First-principles data

We ran r2SCAN+U on Zn₂NiMn₃O₈ in C2/m and found that its main component V_zz of the EFG tensor at Zn is -1.96 ×10²¹ V/m², its electric field gradient asymmetry η at the zinc nucleus is 0.11, its Zn quadrupolar coupling constant C_Q (absolute value) is 5.79 MHz, its highest-frequency Zn NQR line is 1.73 MHz, its main component V_zz of the EFG tensor at Ni is -2.30 ×10²¹ V/m² and its electric field gradient asymmetry η at the nickel nucleus is 0.34. When ZrW₂ in Fd3̄m is calculated with r2SCAN, the σ_abs/V for a small spherical nanoparticle in water at λ = 400–700 nm is 9.6 μm²/μm³ and the σ_abs/V for a small spherical nanoparticle in water at λ = 700–1350 nm is 3.3 μm²/μm³. When KPuIrO₆ in C2/m is calculated with r2SCAN, the net magnetization is 0.09 μ_B/atom. We ran r2SCAN on Na₂Ru(NO)(NO₂)₄(OH)·2H₂O in C2/m and found that its hole effective mass along the b axis is 1.3 m_0 and its hole effective mass along the c axis is 2.6 m_0.